Computed values

r2SCAN+rVV10 predicts that a surface W atom (bonded to 10 W, and to 2 C of the adsorbate; 0.1 Å above the adsorbate-free surface's top heavy atom; one of 2 alike) beside intact adsorbed benzaldehyde on clean W(110) surface (surface coverage 0.88 nm⁻²) has a shortest bond length W-W of 2.74 Å, a longest bond length W-W of 3.20 Å, a shortest bond length W-C (to the adsorbate) of 2.19 Å and a longest bond length W-C (to the adsorbate) of 2.51 Å.